| Compound | Case | Functional | Sn-F distance at the transition state (a bond that the reaction forms) [Å] | O-H distance at the transition state (a bond that the reaction forms) [Å] | Si-H distance at the transition state (a bond that the reaction forms) [Å] | F-H distance at the transition state (a bond that the reaction breaks) [Å] | O-H distance at the transition state (a bond that the reaction breaks) [Å] | Sn-Si distance at the transition state (a bond that the reaction breaks) [Å] |
|---|---|---|---|---|---|---|---|---|
| Si(100)(2×1)-H, one H atop each dimer atom | etch step (*Si)2(*SiH)SnF + HF(g) + H2O(g) → (*Si)(*SiH)SnF2 + *SiH + H2O(g) (HF breaking the Sn-Si back bond, with H2O as the proton's relay; Sn in place of the reacting Si atom), surface area of 1.18 nm² per cell | r2SCAN+rVV10 | 2.01 | 1.01 | 1.77 | 1.49 | 1.30 | 3.03 |